DFT results

Q: What does ωB97M-V//ωB97X-D3(BJ) give for the gas-phase dissociative ionization e⁻ + CoCp(CO)(py) → Co(CO)(py)⁺ + Cp + 2 e⁻ (py: pyridine) (remark: not checked against measurements; the double hybrid and the other functionals disagree; a ground state's spin is unsure)?
A: The thermodynamic threshold (T = 0 K) is 8.28 eV.

Task: estimate the r²SCAN molecular dynamics result for the recoil ejection of O from the surface of O-modified TiN(100) (16.8 O nm⁻² added to the bare surface) (10.56 eV O recoil perpendicular to and away from the surface, site 3.24 Å below the outermost atom, 2 O–Ti surface bonds, cell area 0.71 nm², 0 K, one run).
Answer: restoring force on O at 59.4 fs 0.26 eV/Å, restoring force on O at 74.39 fs -0.03 eV/Å and restoring force on O at 89.49 fs 0.00 eV/Å

Task: estimate the r²SCAN+rVV10 result for 2 Al_Mg + 2 N_O in 16-formula-unit rock-salt MgO (lowest arrangement found, stress-free, space group Fmmm) (remark: not checked against measurements).
Answer: N character of the VBM 0.69, O character of the VBM 0.23, Mg character of the VBM 0.05, normalized projection of the CBM onto O atoms 0.45, normalized projection of the CBM onto Mg atoms 0.38 and normalized projection of the CBM onto Al atoms 0.10

Q: What does optB88-vdW//rev-vdW-DF2 give for an adlayer of NH on Al-terminated Ni2Al3(10-11) (1.21 nm² cell) (remark: not checked against measurements)?
A: The E<sub>f</sub> per adsorbate at 0.8 nm⁻² (average, referenced to NH<sub>3</sub>(g) and H<sub>2</sub>(g)) is -1.37 eV, the E<sub>f</sub> per adsorbate at 2.5 nm⁻² (average, referenced to NH<sub>3</sub>(g) and H<sub>2</sub>(g)) is -1.39 eV and the E<sub>f</sub> per adsorbate at 4.1 nm⁻² (average, referenced to NH<sub>3</sub>(g) and H<sub>2</sub>(g)) is -1.36 eV.

Task: estimate the B2GP-PLYP-D3(BJ)//ωB97X-D3(BJ) result for the gas-phase dissociation VH(NHMe)3 → V(NHMe)3 + H (remark: not checked against measurements).
Answer: bond strength (BDE, 0 K) 2.58 eV

Task: estimate the DFT-HSE06 result for a pair made of substitutional F on the C site and C on the Si site (F<sub>C</sub>–C<sub>Si</sub>) in 4H-SiC (4H polytype, charge 0, spin 1/2, on the hexagonal site of Si and the quasi-cubic site of C, about Cs symmetry, nucleus: Si with 4 C at 1.89 to 1.93 Å, 3.02 Å from the atom with the most spin, mean of 2 alike) (remark: the isotropic part lacks core polarization).
Answer: A<sub>iso</sub>(²⁹Si) -21.1 MHz and b(²⁹Si) (A∥ = a + 2b) -1.64 MHz

Task: estimate the r²SCAN ΔSCF on r²SCAN+rVV10 geometries result for an F atom (in F5Mo; bonded to Mo, and to Hf of the surface) of reacted MoF6 (split into F5Mo (on Hf and O) and F (on Hf)) on fluorinated monoclinic HfO2(001), with 7.6 bridging F per nm² (coverage 0.95 per nm²) (remark: not checked against measurements; one of several forms of this termination; the surface is metastable, as it has a lower form; other products may be lower).
Answer: F 1s BE shift (reference: F attached to Mo in MoF<sub>6</sub> vapor) -1.42 eV, F 1s BE shift, initial-state part (reference: F bonded to Mo in gas-phase MoF<sub>6</sub>) -0.49 eV and electronic relaxation part of the fluorine 1s XPS shift, referenced to F attached to Mo in MoF<sub>6</sub> vapour -0.93 eV

Q: What does rev-vdW-DF2 give for the reaction Ru(dmbd)* → Ru(CH3C(CH)C(CH2)CH3)* + H* on Ru/Si-terminated CsCl-type RuSi(110) precovered with 14.4 Si per nm² (0.97 nm² cell, dmbd: 2,3-dimethylbutadiene) (remark: this method missed its lab check on clean surfaces' barriers; the barrier may be too high, as the path starts above the reactants' lowest state; the surface itself rearranges; the layer rearranges into a higher form than its reference, and a lower one may exist; the barrier may be too low, as DFT didn't follow the whole path; it binds differently on the clean surface)?
A: The ΔE<sub>TS</sub> relative to the clean surface (gas-phase reference for both) is -0.35 eV.

Task: estimate the PBE0-D3(BJ)/SMD//B3LYP-D4 result for aqueous-phase Si–N bond cleavage by H2O in the silicon nitride model cluster Si(NH<sub>2</sub>)<sub>2</sub>(OH)-NHSiH<sub>3</sub> (4 additional explicit water molecules, pure water, associative mechanism) (remark: this method missed its lab check).
Answer: free energy of the pre-reaction complex with respect to the isolated reactants at 25 °C 6.9 kJ/mol, ΔG of TS1 for Si-O bond formation at 25 °C with respect to the separate reactants 54.5 kJ/mol, free energy of intermediate 1 (adduct) at 25 °C with respect to the separated reactants 49.9 kJ/mol, Gibbs free energy of TS2 (2 H transfers) relative to the separated reactants at 25 °C 47.3 kJ/mol, relative free energy at 25 °C of the adduct formed as the second intermediate, with the sum of the isolated reactants set to zero -5.3 kJ/mol and free energy of the H-transfer transition state TS3 relative to the isolated reactants at 25 °C 26.7 kJ/mol

Q: What does r²SCAN+rVV10 give for an unsupported (110) slab of rutile SnO<sub>2</sub> (space group P42/mnm) containing 6 cation layers (p(2×1), clean surfaces, 2 substitutional Ga at Sn sites with 1 O vacancy per 43 Å² cell, dopants in the middle of the film) (remark: not checked against measurements)?
A: The mean doping-induced bond-vector change in cation layer 1 from the surface, averaged over both faces is 0.04 Å, the mean doping-induced bond-vector change in cation layer 2 from the surface, averaged over both faces is 0.05 Å and the mean doping-induced bond-vector change in cation layer 3 from the surface, averaged over both faces is 0.29 Å.

Task: estimate the rev-vdW-DF2 result for the reaction N2H4* → NH2NH* + H* on Ir(111) precovered with 7.8 Cl per nm² (1.03 nm² cell) (remark: this method missed its lab check on clean surfaces' barriers; the layer rearranges into a higher form than its reference, and a lower one may exist; the barrier may be too high, as the path starts above the reactants' lowest state; the search may have missed a lower arrangement of the layer).
Answer: reaction barrier measured from the adsorbed reactant 1.68 eV

Q: What does DFT-HSE06 give for the As–vacancy pair (V<sub>Ge</sub>–As<sub>Ge</sub>) in Ge (at the measured lattice, charge 0, spin 1/2, about Cs symmetry, nucleus: Ge with 4 Ge at 2.44 to 2.49 Å, 5.85 Å from the atom with the most spin, mean of 2 alike) (remark: probably depends on the cell's size; sensitive to the k-mesh)?
A: The Voronoi spin population of the atom is 0.036 electrons, the integrated s spin density inside the atomic PAW sphere is 0.003 electrons and the net p-electron spin within the atom's projector augmented-wave sphere is 0.021 electrons.

Q: What does r²SCAN+rVV10 give for Sc/Cl co-substituted polar orthorhombic ZrO<sub>2</sub>, Sc at 6.25% of the cation sublattice and Cl at 3.12% of the anion sublattice (σ = 0, Zr<sub>30</sub>Sc<sub>2</sub>O<sub>62</sub>Cl<sub>2</sub> SQS (one configuration), homogeneous P reversal through P4_2/nmc)?
A: The volume per cation at the transition state is 34.52 Å^3 and the calculated bandgap energy (at the transition state) is 4.27 eV.

Task: estimate the ωB97M-V/SMD//B3LYP-D4 result for the aqueous cleavage of the Sc-O bond of ScF2(H2O)-OSc(OH)2(H2O) (a cluster model of Sc2O3) by water (3 further explicit waters, in pure water, hydrolysis) (remark: this method missed its lab check; includes the metal's uptake of water; the metal may hold too few waters; forms with a further bridge, which can be much lower, were left out).
Answer: free energy of the pre-reaction complex with respect to the isolated reactants at 25 °C -96.3 kJ/mol, relative Gibbs free energy of the Sc–O cleavage TS at 25 °C (separated reactants = 0) -45.7 kJ/mol and product-complex free energy at 25 °C, referenced to the free reactants -62.9 kJ/mol

Task: estimate the optB86b-vdW on r²SCAN geometries result for Be diffusing by the vacancy mechanism in AlNi (No. 221) (at an Al lattice site with a paired Al vacancy, rich limits bounded by the pure elements or by spontaneously forming vacancies, no competing compounds included) (remark: the same calculation in r2SCAN missed its lab check; an upper bound; diffusion in real samples may be far faster).
Answer: activation energy for diffusion including vacancy formation in the nickel-rich limit 2.66 eV and activation energy for diffusion including vacancy formation in the aluminum-rich limit 3.72 eV

Task: estimate the RPBE on rescaled rev-vdW-DF2 geometries result for inward diffusion of B at the Si-terminated ZrSi2(021) surface (axes c < a < b, 1.6 B atoms/nm², from its most stable site up to 2.58 Å deep to that 2.58 to 5.16 Å deep) (remark: not checked against measurements; metastable, as a structure with a displaced host atom lies lower; the saddle leads to a state with a displaced host atom).
Answer: overall activation energy (no ZPE) 1.26 eV